Ge3 N8 Si2 Sn1 [R3m] / DFT (PBEsol) / C13: 100.0 GPa / C33: 515.0 GPa / C44: 130.8 GPa / Voigt-Reuss-Hill Poisson ratio ν_VRH: 0.241 / empirical Vickers hardness estimate: 22.91 GPa / polycrystalline P-wave velocity: 8.589 km/s